First-principles data

Formula  Symmetry  Case  Functional  Result
Zn2SeTe  P-4m2  -1% strain applied along the [110] axis  PBE  mean transverse strain 0.358 %
TiZrSi2  Pmn2_1  -3% strain applied along the [010] axis  r2SCAN  volume 16 Å³/atom
InBN2  R3m  -  r2SCAN  density 6.025 g/cm³; mean distance to the nearest neighbour 1.704 Å; lattice constant a 3.076 Å; lattice constant c 15.50 Å; mean distance from the N site to its first shell of neighbours 1.754 Å
MoS2  -  2D sheet, -1.6% in-plane uniaxial strain perpendicular to the shortest lattice vector  GFN1-xTB (tight binding)  lowest optical phonon at the zone centre (negative if imaginary) 241.7 cm⁻¹
RbLiO  P63/mmc  -  LDA  formation energy -1.6 eV/atom
SnSi2  Fm-3m  -  SCAN  density of states within about 0.2 eV of the Fermi level 0.566 states/eV per atom; mean Fermi velocity 11.43 10⁵ m/s
Ca2HfZrO6  Fm-3m  at 3 GPa  LDA  volume 13 Å³/atom
Al4PAs2Sb  Cm  on the lattice of Ga4PAs2Sb  PBEsol  theoretical band gap 0.8 eV